Computed values

Calculations on gaseous Al(tBu)Cl2 (name: (tert-butyl)dichloroaluminium) with G0W0@ωB97X-D3(BJ)//ωB97X-D3(BJ) yield a binding energy of occupied level 1, counted from the highest, with levels of like energy grouped of 9.9 eV.
Calculations on gaseous YHCl2 (name: dichlorohydridoyttrium) with G0W0@ωB97X-D3(BJ)//ωB97X-D3(BJ) (remark: not checked against measurements) yield a binding energy of occupied level 1, counted from the highest, with levels of like energy grouped of 10.2 eV, a binding energy of occupied level 2, counted from the highest, with levels of like energy grouped of 11.8 eV, a binding energy of occupied level 3, counted from the highest, with levels of like energy grouped of 12.0 eV, a binding energy of occupied level 4, counted from the highest, with levels of like energy grouped of 12.3 eV, a binding energy of occupied level 5, counted from the highest, with levels of like energy grouped of 12.9 eV and a binding energy of occupied level 6, counted from the highest, with levels of like energy grouped of 24.1 eV.
With G0W0@ωB97X-D3(BJ)//ωB97X-D3(BJ), we obtain for gaseous SiF3(acac) (name: (acetylacetonato)trifluorosilane) a binding energy of occupied level 1, counted from the highest, with levels of like energy grouped of 10.2 eV, a binding energy of occupied level 2, counted from the highest, with levels of like energy grouped of 11.5 eV, a binding energy of occupied level 3, counted from the highest, with levels of like energy grouped of 13.5 eV, a binding energy of occupied level 4, counted from the highest, with levels of like energy grouped of 13.7 eV, a binding energy of occupied level 5, counted from the highest, with levels of like energy grouped of 13.8 eV and a binding energy of occupied level 6, counted from the highest, with levels of like energy grouped of 14.4 eV.
Calculations on gaseous SnMe(OMe)3 (name: trimethoxo(methyl)tin) with G0W0@ωB97X-D3(BJ)//ωB97X-D3(BJ) yield a binding energy of occupied level 1, counted from the highest, with levels of like energy grouped of 10.3 eV.
Calculations on gaseous CrO2H(OiPr) (name: hydrido(isopropoxo)dioxochromium) with G0W0@ωB97X-D3(BJ)//ωB97X-D3(BJ) (remark: not checked against measurements) yield a binding energy of occupied level 1, counted from the highest, with levels of like energy grouped of 11.4 eV, a binding energy of occupied level 2, counted from the highest, with levels of like energy grouped of 11.6 eV, a binding energy of occupied level 3, counted from the highest, with levels of like energy grouped of 11.9 eV, a binding energy of occupied level 4, counted from the highest, with levels of like energy grouped of 12.4 eV, a binding energy of occupied level 5, counted from the highest, with levels of like energy grouped of 13.2 eV and a binding energy of occupied level 6, counted from the highest, with levels of like energy grouped of 13.4 eV.
With G0W0@ωB97X-D3(BJ)//ωB97X-D3(BJ), we obtain for gaseous Cu(acac)(C2Me2) (name: (acetylacetonato)(2-butyne)copper) (remark: not checked against measurements) a binding energy of occupied level 1, counted from the highest, with levels of like energy grouped of 8.0 eV, a binding energy of occupied level 2, counted from the highest, with levels of like energy grouped of 8.1 eV, a binding energy of occupied level 3, counted from the highest, with levels of like energy grouped of 8.8 eV, a binding energy of occupied level 4, counted from the highest, with levels of like energy grouped of 9.0 eV, a binding energy of occupied level 5, counted from the highest, with levels of like energy grouped of 9.3 eV and a binding energy of occupied level 6, counted from the highest, with levels of like energy grouped of 10.2 eV.
Calculations on gaseous Ta(NtBu)(NEtMe)2 (name: (tert-butylimido)bis(ethylmethylamido)tantalum) with G0W0@ωB97X-D3(BJ)//ωB97X-D3(BJ) (remark: not checked against measurements) yield a binding energy of occupied level 1, counted from the highest, with levels of like energy grouped of 6.4 eV, a binding energy of occupied level 2, counted from the highest, with levels of like energy grouped of 8.0 eV, a binding energy of occupied level 3, counted from the highest, with levels of like energy grouped of 8.2 eV, a binding energy of occupied level 4, counted from the highest, with levels of like energy grouped of 8.8 eV, a binding energy of occupied level 5, counted from the highest, with levels of like energy grouped of 8.9 eV and a binding energy of occupied level 6, counted from the highest, with levels of like energy grouped of 11.1 eV.
With G0W0@ωB97X-D3(BJ)//ωB97X-D3(BJ), we obtain for gaseous SiH2Br (name: bromosilyl radical) (remark: not checked against measurements) a binding energy of occupied level 1, counted from the highest, with levels of like energy grouped of 8.9 eV, a binding energy of occupied level 2, counted from the highest, with levels of like energy grouped of 11.1 eV, a binding energy of occupied level 3, counted from the highest, with levels of like energy grouped of 11.3 eV, a binding energy of occupied level 4, counted from the highest, with levels of like energy grouped of 11.8 eV, a binding energy of occupied level 5, counted from the highest, with levels of like energy grouped of 12.9 eV and a binding energy of occupied level 6, counted from the highest, with levels of like energy grouped of 13.2 eV.
With G0W0@ωB97X-D3(BJ)//ωB97X-D3(BJ), we obtain for gaseous Ga(O2CH)3 (name: tris(formato)gallium) a binding energy of occupied level 1, counted from the highest, with levels of like energy grouped of 11.8 eV.
Calculations on gaseous CuH(vtms) (name: hydrido(vinyltrimethylsilane)copper) with G0W0@ωB97X-D3(BJ)//ωB97X-D3(BJ) (remark: not checked against measurements) yield a binding energy of occupied level 1, counted from the highest, with levels of like energy grouped of 8.3 eV, a binding energy of occupied level 2, counted from the highest, with levels of like energy grouped of 9.5 eV, a binding energy of occupied level 3, counted from the highest, with levels of like energy grouped of 9.5 eV, a binding energy of occupied level 4, counted from the highest, with levels of like energy grouped of 9.6 eV, a binding energy of occupied level 5, counted from the highest, with levels of like energy grouped of 9.8 eV and a binding energy of occupied level 6, counted from the highest, with levels of like energy grouped of 11.2 eV.
Calculations on gaseous ScH(OiPr)2 (name: hydridodiisopropoxoscandium) with G0W0@ωB97X-D3(BJ)//ωB97X-D3(BJ) (remark: not checked against measurements) yield a binding energy of occupied level 1, counted from the highest, with levels of like energy grouped of 9.3 eV, a binding energy of occupied level 2, counted from the highest, with levels of like energy grouped of 10.3 eV, a binding energy of occupied level 3, counted from the highest, with levels of like energy grouped of 10.5 eV, a binding energy of occupied level 4, counted from the highest, with levels of like energy grouped of 12.9 eV, a binding energy of occupied level 5, counted from the highest, with levels of like energy grouped of 13.1 eV and a binding energy of occupied level 6, counted from the highest, with levels of like energy grouped of 13.5 eV.
Calculations on gaseous AlBr3(C2H4) (name: tribromo(ethylene)aluminium) with G0W0@ωB97X-D3(BJ)//ωB97X-D3(BJ) yield a binding energy of occupied level 1, counted from the highest, with levels of like energy grouped of 10.4 eV.
Calculations on gaseous Ni(allyl)2 (name: bis(allyl)nickel) with G0W0@ωB97X-D3(BJ)//ωB97X-D3(BJ) (remark: not checked against measurements) yield a binding energy of occupied level 1, counted from the highest, with levels of like energy grouped of 7.6 eV, a binding energy of occupied level 2, counted from the highest, with levels of like energy grouped of 7.8 eV, a binding energy of occupied level 3, counted from the highest, with levels of like energy grouped of 8.1 eV, a binding energy of occupied level 4, counted from the highest, with levels of like energy grouped of 8.2 eV, a binding energy of occupied level 5, counted from the highest, with levels of like energy grouped of 8.6 eV and a binding energy of occupied level 6, counted from the highest, with levels of like energy grouped of 9.3 eV.
With G0W0@ωB97X-D3(BJ)//ωB97X-D3(BJ), we obtain for gaseous YS (name: yttrium monosulfide) (remark: not checked against measurements) a binding energy of occupied level 1, counted from the highest, with levels of like energy grouped of 6.6 eV, a binding energy of occupied level 2, counted from the highest, with levels of like energy grouped of 8.4 eV, a binding energy of occupied level 3, counted from the highest, with levels of like energy grouped of 8.7 eV, a binding energy of occupied level 4, counted from the highest, with levels of like energy grouped of 18.2 eV, a binding energy of occupied level 5, counted from the highest, with levels of like energy grouped of 32.5 eV and a binding energy of occupied level 6, counted from the highest, with levels of like energy grouped of 33.1 eV.
Calculations on gaseous NCl (name: nitrogen monochloride) with G0W0@ωB97X-D3(BJ)//ωB97X-D3(BJ) (remark: not checked against measurements) yield a binding energy of occupied level 1, counted from the highest, with levels of like energy grouped of 11.2 eV, a binding energy of occupied level 2, counted from the highest, with levels of like energy grouped of 14.0 eV, a binding energy of occupied level 3, counted from the highest, with levels of like energy grouped of 14.2 eV, a binding energy of occupied level 4, counted from the highest, with levels of like energy grouped of 15.6 eV, a binding energy of occupied level 5, counted from the highest, with levels of like energy grouped of 15.7 eV and a binding energy of occupied level 6, counted from the highest, with levels of like energy grouped of 21.2 eV.
Calculations on gaseous Al(tBu)3 (name: tris(tert-butyl)aluminium) with G0W0@ωB97X-D3(BJ)//ωB97X-D3(BJ) yield a binding energy of occupied level 1, counted from the highest, with levels of like energy grouped of 8.5 eV.
Calculations on gaseous GeMeCl (name: chloro(methyl)germanium) with G0W0@ωB97X-D3(BJ)//ωB97X-D3(BJ) yield a binding energy of occupied level 1, counted from the highest, with levels of like energy grouped of 9.2 eV, a binding energy of occupied level 2, counted from the highest, with levels of like energy grouped of 11.6 eV, a binding energy of occupied level 3, counted from the highest, with levels of like energy grouped of 12.3 eV, a binding energy of occupied level 4, counted from the highest, with levels of like energy grouped of 14.6 eV and a binding energy of occupied level 5, counted from the highest, with levels of like energy grouped of 16.5 eV.
With G0W0@ωB97X-D3(BJ)//ωB97X-D3(BJ), we obtain for gaseous ZnMe(hmds) (name: (bis(trimethylsilyl)amido)(methyl)zinc) a binding energy of occupied level 1, counted from the highest, with levels of like energy grouped of 8.8 eV.
With G0W0@ωB97X-D3(BJ)//ωB97X-D3(BJ), we obtain for gaseous BH2(tBu) (name: (tert-butyl)borane) a binding energy of occupied level 1, counted from the highest, with levels of like energy grouped of 10.7 eV, a binding energy of occupied level 2, counted from the highest, with levels of like energy grouped of 11.6 eV, a binding energy of occupied level 3, counted from the highest, with levels of like energy grouped of 12.0 eV, a binding energy of occupied level 4, counted from the highest, with levels of like energy grouped of 12.5 eV, a binding energy of occupied level 5, counted from the highest, with levels of like energy grouped of 13.3 eV and a binding energy of occupied level 6, counted from the highest, with levels of like energy grouped of 13.9 eV.
With G0W0@ωB97X-D3(BJ)//ωB97X-D3(BJ), we obtain for gaseous HfEtCl2 (name: dichloro(ethyl)hafnium) (remark: not checked against measurements) a binding energy of occupied level 1, counted from the highest, with levels of like energy grouped of 7.5 eV, a binding energy of occupied level 2, counted from the highest, with levels of like energy grouped of 9.8 eV, a binding energy of occupied level 3, counted from the highest, with levels of like energy grouped of 12.0 eV, a binding energy of occupied level 4, counted from the highest, with levels of like energy grouped of 12.2 eV, a binding energy of occupied level 5, counted from the highest, with levels of like energy grouped of 12.7 eV and a binding energy of occupied level 6, counted from the highest, with levels of like energy grouped of 12.8 eV.
Calculations on gaseous SbH2(SiMe3) (name: dihydrido(trimethylsilyl)antimony) with G0W0@ωB97X-D3(BJ)//ωB97X-D3(BJ) yield a binding energy of occupied level 1, counted from the highest, with levels of like energy grouped of 8.6 eV.
With G0W0@ωB97X-D3(BJ)//ωB97X-D3(BJ), we obtain for gaseous ZnS (name: zinc monosulfide) a binding energy of occupied level 1, counted from the highest, with levels of like energy grouped of 8.6 eV.
Calculations on gaseous SiMe3(SH) (name: trimethyl(sulfanyl)silane) with G0W0@ωB97X-D3(BJ)//ωB97X-D3(BJ) yield a binding energy of occupied level 1, counted from the highest, with levels of like energy grouped of 9.5 eV, a binding energy of occupied level 2, counted from the highest, with levels of like energy grouped of 11.0 eV, a binding energy of occupied level 3, counted from the highest, with levels of like energy grouped of 11.3 eV, a binding energy of occupied level 4, counted from the highest, with levels of like energy grouped of 13.4 eV, a binding energy of occupied level 5, counted from the highest, with levels of like energy grouped of 13.8 eV and a binding energy of occupied level 6, counted from the highest, with levels of like energy grouped of 14.1 eV.
With G0W0@ωB97X-D3(BJ)//ωB97X-D3(BJ), we obtain for gaseous Mo(PMe3) (name: (trimethylphosphine)molybdenum) (remark: not checked against measurements; a ground state's spin is unsure) a binding energy of occupied level 1, counted from the highest, with levels of like energy grouped of 5.0 eV, a binding energy of occupied level 2, counted from the highest, with levels of like energy grouped of 7.1 eV, a binding energy of occupied level 3, counted from the highest, with levels of like energy grouped of 7.3 eV, a binding energy of occupied level 4, counted from the highest, with levels of like energy grouped of 7.5 eV, a binding energy of occupied level 5, counted from the highest, with levels of like energy grouped of 9.9 eV and a binding energy of occupied level 6, counted from the highest, with levels of like energy grouped of 10.6 eV.
With G0W0@ωB97X-D3(BJ)//ωB97X-D3(BJ), we obtain for gaseous MoOBr4 (name: tetrabromooxomolybdenum) (remark: not checked against measurements) a binding energy of occupied level 1, counted from the highest, with levels of like energy grouped of 9.8 eV, a binding energy of occupied level 2, counted from the highest, with levels of like energy grouped of 10.6 eV, a binding energy of occupied level 3, counted from the highest, with levels of like energy grouped of 11.1 eV, a binding energy of occupied level 4, counted from the highest, with levels of like energy grouped of 11.8 eV, a binding energy of occupied level 5, counted from the highest, with levels of like energy grouped of 12.4 eV and a binding energy of occupied level 6, counted from the highest, with levels of like energy grouped of 13.2 eV.
With G0W0@ωB97X-D3(BJ)//ωB97X-D3(BJ), we obtain for gaseous ScCl2(SH) (name: dichloro(sulfanyl)scandium) (remark: not checked against measurements) a binding energy of occupied level 1, counted from the highest, with levels of like energy grouped of 10.4 eV, a binding energy of occupied level 2, counted from the highest, with levels of like energy grouped of 11.1 eV, a binding energy of occupied level 3, counted from the highest, with levels of like energy grouped of 11.9 eV, a binding energy of occupied level 4, counted from the highest, with levels of like energy grouped of 12.3 eV, a binding energy of occupied level 5, counted from the highest, with levels of like energy grouped of 12.7 eV and a binding energy of occupied level 6, counted from the highest, with levels of like energy grouped of 13.3 eV.
With G0W0@ωB97X-D3(BJ)//ωB97X-D3(BJ), we obtain for gaseous SiH3 (name: silyl radical) (remark: not checked against measurements) a binding energy of occupied level 1, counted from the highest, with levels of like energy grouped of 9.0 eV, a binding energy of occupied level 2, counted from the highest, with levels of like energy grouped of 13.0 eV, a binding energy of occupied level 3, counted from the highest, with levels of like energy grouped of 17.7 eV and a binding energy of occupied level 4, counted from the highest, with levels of like energy grouped of 18.3 eV.
Calculations on gaseous Si(vinyl)2 (name: divinylsilicon) with G0W0@ωB97X-D3(BJ)//ωB97X-D3(BJ) yield a binding energy of occupied level 1, counted from the highest, with levels of like energy grouped of 8.4 eV, a binding energy of occupied level 2, counted from the highest, with levels of like energy grouped of 10.3 eV, a binding energy of occupied level 3, counted from the highest, with levels of like energy grouped of 10.9 eV, a binding energy of occupied level 4, counted from the highest, with levels of like energy grouped of 10.9 eV, a binding energy of occupied level 5, counted from the highest, with levels of like energy grouped of 13.5 eV and a binding energy of occupied level 6, counted from the highest, with levels of like energy grouped of 13.8 eV.
With G0W0@ωB97X-D3(BJ)//ωB97X-D3(BJ), we obtain for gaseous W(CO)4 (name: tetracarbonyltungsten) (remark: not checked against measurements) a binding energy of occupied level 1, counted from the highest, with levels of like energy grouped of 8.1 eV, a binding energy of occupied level 2, counted from the highest, with levels of like energy grouped of 8.3 eV, a binding energy of occupied level 3, counted from the highest, with levels of like energy grouped of 13.9 eV, a binding energy of occupied level 4, counted from the highest, with levels of like energy grouped of 14.3 eV, a binding energy of occupied level 5, counted from the highest, with levels of like energy grouped of 14.7 eV and a binding energy of occupied level 6, counted from the highest, with levels of like energy grouped of 15.1 eV.
Calculations on gaseous InMeBr2 (name: dibromo(methyl)indium) with G0W0@ωB97X-D3(BJ)//ωB97X-D3(BJ) yield a binding energy of occupied level 1, counted from the highest, with levels of like energy grouped of 10.3 eV.
With G0W0@ωB97X-D3(BJ)//ωB97X-D3(BJ), we obtain for gaseous NbF2Cl3 (name: trichlorodifluoroniobium) (remark: not checked against measurements) a binding energy of occupied level 1, counted from the highest, with levels of like energy grouped of 12.6 eV, a binding energy of occupied level 2, counted from the highest, with levels of like energy grouped of 12.7 eV, a binding energy of occupied level 3, counted from the highest, with levels of like energy grouped of 12.9 eV, a binding energy of occupied level 4, counted from the highest, with levels of like energy grouped of 14.5 eV, a binding energy of occupied level 5, counted from the highest, with levels of like energy grouped of 14.6 eV and a binding energy of occupied level 6, counted from the highest, with levels of like energy grouped of 15.1 eV.
Calculations on gaseous PbBr2 (name: lead dibromide) with G0W0@ωB97X-D3(BJ)//ωB97X-D3(BJ) yield a binding energy of occupied level 1, counted from the highest, with levels of like energy grouped of 9.8 eV.